Simulation summary

1. Cl16Dy7I8In (P2): optB86b-vdW (remark: 4f moments left out) net magnetic moment 0.00 μB per atom
2. ordered NaIn0.4Ga0.6O2 (C2/m): HSE06 calculated least direct gap 4.38 eV, calculated band gap with spin-orbit coupling 4.29 eV
3. Ni4Si4Ta3 (Immm), (110) surface plane, no spin: r2SCAN work function 4.84 eV
4. lanthanum tungsten nitride (C2/c): LDA shear modulus 39 GPa, Young's modulus 102 GPa
5. Fr3SbTe3 (C2/c): HSE06 calculated least direct gap 1.74 eV
6. GeHgO6Te (P312): HSE06 calculated band gap 2.38 eV
7. ordered Rb0.5Li0.5O (C2/m): r2SCAN formation energy -1.36 eV per atom
8. In17Li3N18 (Pm): r2SCAN bulk modulus 132 GPa
9. LaNdO3 (R3c): HSE06 (remark: 4f levels left out) calculated band gap 5.21 eV
10. Co4Rh5Zn (P4/mmm): r2SCAN shear modulus 77 GPa, Young's modulus 205 GPa
11. OTe2Ti2Tl (P4/mmm): r2SCAN mean surface energy of the equilibrium shape 0.35 J/m², share of the equilibrium shape on its main form of face 59 %, flatness of the equilibrium shape 3.56, elongation of the equilibrium shape 1, sphericity of the equilibrium shape 0.72, formation energy of a 5 nm particle -1.314 eV per atom
12. Ga4Ge5La2Lu10Mg9O48Ta2 (I-4): HSEsol volume 11.6 Å³ per atom